At the optB88-vdW level, Ba4Rh2AuZn (space group P-6m2) shows a density of states within about 0.2 eV of the Fermi level of 0.848 states/eV per atom.

According to SevenNet-0+D3(BJ) (machine-learned potential), C6H18B3Cl6N3Si3 (space group R3c) has an elastic constant C44 of 5.73 GPa and a Poisson's ratio (Hill average) of 0.272.

At the r2SCAN meta-GGA level, Ba3Sc4O9 (space group R-3, rhombohedral) (remark: doubtful: it includes the strain energy of another functional's geometry) shows a formation energy of -3.56 eV per atom.

At the PBEsol+D3 level, RbLiGeF6 (space group P312, trigonal) (+1% biaxial strain in the (11-20) plane) shows a volume of 15.2 Å³ per atom.

At the HSE06 hybrid DFT level, MgTaCo6 (space group P4/mmm, tetragonal) shows a formation energy of -0.01 eV per atom.

According to HSE06 hybrid DFT, Sc2In3AlN6 (space group P3m1, trigonal) (+3.6% biaxial strain in the (0001) plane) has a lattice constant a of 3.301 Å, a lattice constant c of 15.34 Å, a density of 6.259 g/cm³, a mean distance to the nearest neighbour of 2.273 Å, a shortest distance from Al to its first shell of neighbours of 2.194 Å and a longest distance from Al to its first shell of neighbours of 2.196 Å.

According to DFT-LDA, YSiO (space group R-3m, rhombohedral) has a volume of 16.3 Å³ per atom.

According to MACE-MPA-0 (machine-learned potential), FePd3 (space group I4/mmm, tetragonal) has a lowest optical phonon at the zone centre (negative if imaginary) of 130.2 cm⁻¹.

According to DFT (PBEsol), Mn3CoRuGe3 (space group P6322, hexagonal) has a calculated band gap of 0.00 eV.

According to r2SCAN meta-GGA, K4Pt2Te3Se (space group Cm) (+1.6% biaxial strain in the (100) plane, other dimensions held) has a mean distance to the nearest neighbour of 2.944 Å, a shortest distance from Pt to its first shell of neighbours of 2.538 Å and a longest distance from Pt to its first shell of neighbours of 2.673 Å.

According to DFT (PBEsol), Ti2Au2AlGa (space group P-4m2, tetragonal) has an elastic Debye temperature of 312.6 K.

At the DD-PBE0 level, Sr2MgS3 (space group P-3m1) shows a calculated band gap of 3.73 eV.

According to DFT (PBEsol), ZrSnSi2O8 (space group I-4, tetragonal) has a mean electron effective mass of 0.47 electron masses.

According to PET-MAD-S 1.6 (machine-learned potential), Mo2NbW5 (space group Cmmm, orthorhombic) (remark: without LO-TO splitting) has a highest zone-center phonon frequency of 238 cm⁻¹.

According to HSE06 hybrid DFT, Ti3Cr2C2N3 (space group I4mm) (on the lattice of Zr3Cr2C2N3) has a net magnetic moment of 0.56 μB per atom.

At the SevenNet-l3i5 (machine-learned potential) level, NaCuSe (space group P63/mmc) shows a shear modulus (Hill average) of 18.27 GPa, a Young's modulus (Hill average) of 47.79 GPa, an elastic constant C11 of 122.9 GPa, an elastic constant C12 of 66.82 GPa, an elastic constant C13 of 14.58 GPa and an elastic constant C33 of 34.28 GPa.